DFT results

formula; system; theory; remark; result
amorphous multicomponent oxide with In, Ga and Zn cations in a mole ratio of 2:1:1; "In atom (bonded to 6 O; 2.69 Å from the defect) at interstitial H (charge -1; as a hydroxyl; nearest metals Zn at 2.6 Å, Ga at 2.7 Å, In at 2.7 Å, In at 2.7 Å and Zn at 3.1 Å)"; DFT-r2SCAN; "such values missed their lab check, which had only other elements; a learned potential made the glass; it may ionize in a larger cell; metals trap two of the electrons, and in HSE06 such forms are almost never as stable as charge +1"; "¹¹⁵In NMR quadrupolar coupling parameter C_Q 202 MHz; quadrupolar asymmetry 0.86"
amorphous-phase In2O3; In atom (bonded to 5 O at 2.03 to 2.32 Å), no defects, quench #7; LAK on r2SCAN geometries; "such values missed their lab check, which had only other elements; a learned potential made the glass"; ¹¹⁵In NMR quadrupolar coupling parameter C_Q -245 MHz
amorphous In-Ga mixed oxide with a molar In-to-Ga ratio of 1:1; "In atom (bonded to 6 O; 2.78 Å from the defect) at interstitial H (charge -1; as a hydroxyl; nearest metals In at 2.4 Å, Ga at 2.6 Å, In at 2.8 Å, Ga at 3.1 Å and Ga at 3.3 Å)"; HSE06 on r2SCAN geometries; "such values missed their lab check, which had only other elements; a learned potential made the glass; metals trap two of the electrons, and in HSE06 such forms are almost never as stable as charge +1"; ¹¹⁵In NMR quadrupolar coupling parameter C_Q -225 MHz
amorphous In-Ga mixed oxide with a molar In-to-Ga ratio of 3:1; "In atom (bonded to 5 O; 2.68 Å from the defect) at interstitial H (charge +1; as a hydroxyl; nearest metals In at 2.7 Å, In at 2.7 Å, In at 2.8 Å, Ga at 3.1 Å and In at 3.5 Å)"; HSE06 on r2SCAN geometries; "such values missed their lab check, which had only other elements; a learned potential made the glass"; ¹¹⁵In NMR quadrupolar coupling parameter C_Q 128 MHz
amorphous In-Zn mixed oxide with a molar In-to-Zn ratio of 2:1; "In atom (bonded to 5 O; to 6 O without the defect; 2.55 Å from the defect) at an O vacancy holding one H (charge -1; as H on metal; the missing O was bonded to 3 In and 1 Zn; nearest metals In at 1.9 Å, In at 2.1 Å, In at 2.6 Å, Zn at 2.7 Å and In at 2.9 Å)"; DFT-r2SCAN; "such values missed their lab check, which had only other elements; a learned potential made the glass; it may ionize in a larger cell; metals trap two of the electrons, and in HSE06 such forms are almost never as stable as charge +1"; "¹¹⁵In NMR quadrupolar coupling parameter C_Q -204 MHz; quadrupolar asymmetry 0.74"
amorphous multicomponent oxide with In, Ga and Zn cations in a mole ratio of 3:2:1; In atom (bonded to 5 O at 2.00 to 2.32 Å), no defects, quench #5; LAK on r2SCAN geometries; "such values missed their lab check, which had only other elements; a learned potential made the glass"; ¹¹⁵In NMR quadrupolar coupling parameter C_Q -291 MHz
amorphous In-Ga mixed oxide with a molar In-to-Ga ratio of 2:1; "In atom (bonded to 4 O; 3.41 Å from the defect) at interstitial H (charge -1; as H on metal; nearest metals In at 1.7 Å, Ga at 2.6 Å, In at 2.8 Å, In at 3.0 Å and In at 3.4 Å)"; LAK on r2SCAN geometries; "such values missed their lab check, which had only other elements; a learned potential made the glass; usually not the lowest form at this charge; includes a lasting rearrangement of the glass"; ¹¹⁵In NMR quadrupolar coupling parameter C_Q -187 MHz
amorphous In-Zn mixed oxide with a molar In-to-Zn ratio of 1:1; "In atom (bonded to 6 O; 3.66 Å from the defect) at an O vacancy holding one H (charge -1; as H on metal; the missing O was bonded to 1 In and 2 Zn; nearest metals Zn at 1.7 Å, In at 1.9 Å, Zn at 2.0 Å, Zn at 3.1 Å and Zn at 3.4 Å)"; DFT-r2SCAN; "such values missed their lab check, which had only other elements; a learned potential made the glass; it may ionize in a larger cell; metals trap two of the electrons, and in HSE06 such forms are almost never as stable as charge +1"; "¹¹⁵In NMR quadrupolar coupling parameter C_Q -216 MHz; quadrupolar asymmetry 0.83"